Crystal  Symmetry  Functional  Remark  Energy of mixing from RbSe and RbTe in the P-62m structure [meV/atom]
Rb6Te5Se  P31m  PBE0  doubtful: it includes the strain energy of another functional's geometry  2.428